First-principles data

| compound | symmetry | functional | remark | result | expt. |
|---|---|---|---|---|---|
| intermetallic Ti$_2$Ni$_4$Pd$_5$Zn | P4/mmm, tetragonal | r2SCAN meta-GGA | the magnetic order is undecided | magnetization M 0.07 Bohr magnetons per atom | - |
| chalcopyrite CuAlS$_2$ | - | r2SCAN meta-GGA | - | calculated minimum direct band gap 2.29 eV | band gap = 3.45 eV |
| C$_3$H$_3$O$_3$N$_3$ | C2/c, monoclinic | r2SCAN+rVV10 | - | E$_{ST}$(h⁺) 0.36 eV; self-trapped hole (STH) level above E$_v$ 0.93 eV | - |
| Ba$_2$La$_2$GeS$_3$ | Pmma, orthorhombic | DFT (PBEsol) | - | formation energy -1.79 eV/atom | - |
| Zn$_4$WN$_4$Te | I$\bar{4}$, tetragonal | r2SCAN meta-GGA | - | shear modulus 53 GPa; Young's modulus E 139 GPa | - |
| Cs7SbTe2 | Immm | r2SCAN+rVV10 | - | magnetization M 0.00 Bohr magnetons per atom | - |
| intermetallic Tm$_2$ZrNi$_2$ | C2/m, monoclinic | r2SCAN meta-GGA | 4f moments left out | magnetization M 0.07 Bohr magnetons per atom | - |
| ScCuGe (scandium copper germanide) | P$\bar{6}$2m, hexagonal | r2SCAN meta-GGA | - | magnetization M 0.00 Bohr magnetons per atom | - |
| CuIn$_{11}$W$_{12}$O$_{48}$ (copper indium tungsten oxide) | C2/m, monoclinic | r2SCAN+U | the magnetic order is undecided | magnetization M 0.14 Bohr magnetons per atom | - |
| intermetallic CaRh$_2$Zn$_3$ | P6/mmm, hexagonal | DFT (PBEsol) | - | magnetization M 0.00 Bohr magnetons per atom | - |
| Li$_3$TiTaSi$_2$O$_{10}$ | Cmme, orthorhombic | DFT (PBEsol) | - | magnetization M 0.00 Bohr magnetons per atom | - |
| Y$_2$CTe | R$\bar{3}$m, rhombohedral | r2SCAN+rVV10 | - | calculated energy band gap 0.00 eV | - |
| Zn$_5$Se$_4$F$_2$ | I4$_1$/amd, tetragonal | HSE06 hybrid DFT | - | calculated energy band gap 2.82 eV | - |
| Rb$_2$CaZn$_2$Si$_2$H$_{10}$ | P$\bar{1}$, triclinic | HSE06 hybrid DFT | - | calculated energy band gap 3.69 eV | - |
| K$_7$AsS$_2$ | Ibam, orthorhombic | HSE06+D3 | - | calculated minimum direct band gap 1.43 eV; calculated E$_{gap}$ with SO coupling 1.40 eV; density 2.21 g cm⁻³; energy above the lowest-energy combination of other phases 22 meV atom⁻¹ | - |
| BaBeS$_2$ (barium beryllium sulfide) | I$\bar{4}$2d, tetragonal | HSEsol | - | calculated minimum direct band gap 2.85 eV; density 4.13 g cm⁻³; energy above the lowest-energy combination of other phases 125 meV atom⁻¹ | - |